DFT results

GFN1-xTB (tight binding) predicts that a neutral carbon monovacancy (V_C) (site 2 of 3) in trigonal Ge₄Si₅C₃ (#156) (36 atoms/cell) has a N(E) within ~0.4 eV of E_F of 0.264 states/eV per atom.
SOGGA predicts that a thin film exposing the (112̄0) face of PdSe₂ (palladium diselenide) (t ≈ 8 Å, outermost Pd atoms replaced with Sn) has a N(E) within ~0.2 eV of E_F of 0.210 states/eV per atom.
WC gives orthorhombic HfTa₂C₂ (010) (#71) (8.6 Å thick film) a calculated band-gap energy of 0.00 eV.
HSE06 gives the (111) surface plane of cubic CdO (cadmium(II) oxide) (#223) (3.6 Å thick film) a calculated band-gap energy of 2.93 eV. When CdO (Fm-3m) is measured, the optical gap is 2.29 eV (polycrystal, direct, Burstein-shifted, electron concentration 0.9 to 1.6e20 cm-3, photocurrent quantum yield spectra).
HSE06 predicts that trigonal Cs₂UI₆ (#164) (remark: doubtful) has a calculated band-gap energy of 2.56 eV.
r2SCAN gives tetragonal CsAuS₂ (#127) a bulk modulus B_0 of 26 GPa.
optB86b-vdW+U gives alpha-titanium sesquioxide a N(E) within ~0.4 eV of E_F of 0.401 states/eV per atom.
SevenNet-l3i5 (machine-learned potential) predicts that orthorhombic RuAg₆Ir₂ (#71) has an isotropic shear modulus μ (Hill approximation) of 23.15 GPa, a Hill-averaged Young's modulus of 65.19 GPa, a Γ-point frequency of the computational cell's topmost phonon branch of 207.7 cm-1, a Poisson's ratio (Voigt–Reuss–Hill average) of 0.408, a longitudinal wave velocity of the polycrystalline aggregate of 3.498 km/s and a transverse elastic wave velocity in the polycrystal of 1.378 km/s.